First-principles data

H6 Li2 Mg1 Zn1 (R3) was studied in r2SCAN+D3(BJ) (remark: doubtful: the cell and its end members may not have kept one structure), where its formation energy referenced to the R3c phases of LiMgH3 and LiZnH3 equals 14.87 meV/atom.